Computed values

| Formula | System | Method | Remark | Result |
|---|---|---|---|---|
| formation of H<sub>2</sub>O and SiH<sub>2</sub>(OH)(OSiH<sub>2</sub>F) from H<sub>2</sub>O<sub>2</sub> and SiH<sub>2</sub>(OH)(SiH<sub>2</sub>F) in aqueous solution | 1 M in pure H2O, no dissociation, no explicit solvent waters | ωB97M-V/SMD//B3LYP-D4 | checked against only a few measurements | Gibbs energy of reaction at 25 °C -570.6 kJ/mol; electronic energy of reaction -589.7 kJ/mol |
| Ge(001) with an overlayer of SiO<sub>2</sub> | O atom (bonded to 2 Si at 1.62 to 1.63 Å with an angle of 142°; 5.1 Å into the amorphous SiO2 from the interface) in a stack | PBEsol ΔSCF on HSE06 geometries | atoms' shifts narrowly missed their lab check; one small model of the interface | core-level O 1s binding-energy shift (relative to the mean line inside the amorphous SiO2) 0.10 eV; initial-state part of the O 1s shift (relative to the mean line inside the amorphous SiO2) 0.13 eV; final-state (screening) part of the O 1s shift (relative to the mean line inside the amorphous SiO2) -0.03 eV |